First-principles data

AlBeLa₃S₇ in P6₃, hexagonal, substitutional Mg on the Al site (MgAl) by r²SCAN with HSE06 band edges → (−/0) acceptor level above the valence band 0.04 eV, (−/0) acceptor level below the conduction band 2.97 eV
O₆Ti₂W in P3̄1m, trigonal by r²SCAN → magnetization M 0.22 μB per atom
rhombohedral AlLaO₃, Cuᵢ migration, charge state +2, unpaired electrons: 1 by HSE → energy barrier for three-dimensional migration 1.97 eV
monoclinic CoC₂O₄·2H₂O, (001)-oriented surface, terminated by 2 O, with CH₂, pattern: 1 of 2 that end so beneath, from the bulk band edges by r²SCAN+U+rVV10 → electron affinity (EA) 4.70 eV
bixbyite In2O3 in Ia-3, N on O's site next to Ti on In's site by PBE0 → binding energy of the complex for (N_{O}–Ti_{In}) (q = +3) from N_{O} (q = +2) + Ti_{In} (q = +1) (> 0 is attractive) 0.28 eV, binding energy of the complex for (N_{O}–Ti_{In}) (q = +2) from N_{O} (q = +1) + Ti_{In} (q = +1) (> 0 is attractive) 0.72 eV, binding energy of the complex for (N_{O}–Ti_{In}) (q = 0) from N_{O} (q = -1) + Ti_{In} (q = +1) (> 0 is attractive) 0.53 eV
SrZn₁₁ in I4₁/amd, tetragonal, (101)-oriented surface, terminated by 2 Zn, with Zn beneath by r²SCAN → work function φ 3.98 eV
ferroelectric orthorhombic HfO₂, substitutional Al on the Hf site adjacent to substitutional Y on the Hf site (AlHf–YHf) by PBE0 (remark: the host may rearrange around Al_Hf–Y_Hf(+1); the host may rearrange around Al_Hf(+1)) → binding energy of the complex for (Al_{Hf}–Y_{Hf}) (q = +1) from Al_{Hf} (q = +1) + Y_{Hf} (q = 0) (> 0 is attractive) 1.37 eV
skutterudite IrP3 in Im-3, (100) surface, ending in half a plane of P over P and Ir, from the bulk band edges by HSE → E_vac − E_VBM 4.85 eV